DFT results

Crystal  System  Functional  Remark  Relative energy of the triplet state (singlet taken as zero) [kJ/mol]
gaseous Ni(SiHCl2)(acac)  acac: acetylacetonate  r2SCAN-D4//ωB97X-D3(BJ)  a ground state's spin is unsure  22.0
gaseous RhH(acac)(SH)  acac: acetylacetonate  ωB97M-V//ωB97X-D3(BJ)  -  40.9
gaseous Rh(OH)3  -  PW6B95-D3(BJ)//ωB97X-D3(BJ)  -  33.8